Calculated properties

K2Zr(IO3)6 (R-3) by r2SCAN meta-GGA → K RMS displacement per axis at 298 K 0.150 Å, Zr RMS displacement per axis at 298 K 0.098 Å, I RMS displacement per axis at 298 K 0.102 Å, O RMS displacement per axis at 298 K 0.132 Å